First-principles data

Sn2Si3CGe4 (space group R3m) | PET-MAD-S 1.6 (machine-learned potential) | bulk modulus 71 GPa
tetragonal hafnium(IV) oxide | GLLB-SC | calculated band gap 7.76 eV; vs lab value: HfO2 (phase not stated): band gap 6.0 eV (gate oxide)
CoNiO4 (space group R-3m), -3% uniaxial strain along [11-20] | PBE+D3(BJ) | net moment 0.17 μB/atom
AlB3N4 (space group Imm2), 2 GPa | PBE0@PBE | calculated band gap 4.33 eV
dipotassium hexachloroplatinate (space group Fm-3m), at the lattice parameters of K2PtBr6 | PBE | mean distance to the nearest neighbour 2.663 Å | mean distance from the Cl site to its first shell of neighbours 2.353 Å
TaRuPb2O6 (space group P4/mmm) | LDA | density of states within about 0.2 eV of the Fermi level 0.368 states/eV per atom | spin polarisation near the Fermi level -22.08 % | largest spin moment on one atom 0.564 μB
Sb2Se3 (space group Pnma), +2% biaxial strain in the (100) plane | PBEsol+D3(BJ) | hole mass (harmonic mean over directions) 0.469 m_e
Co5Cu (space group P-62m), +3.6% uniaxial strain along [1-100], other dimensions held | PBEsol (remark: doubtful) | uniaxial stress, positive in tension 11.56 GPa
Sb2SSeTe, sheet, biaxial in-plane strain ε = +1.5% | PBE (remark: without LO-TO splitting) | top optical phonon 225 cm-1
tungstyl chloride (space group Pmc2_1), -3% axial strain in the [100] direction | LDA (remark: doubtful) | hole mass (harmonic mean over directions) 1.576 m_e
Ta2MoN3 (space group P-6m2) | SevenNet-l3i5 (machine-learned potential) (remark: without LO-TO splitting) | top optical phonon 631 cm-1
AgMg (space group P3m1) | SevenNet-0 (machine-learned potential) | lowest optical phonon at the zone centre (negative if imaginary) 19.31 cm⁻¹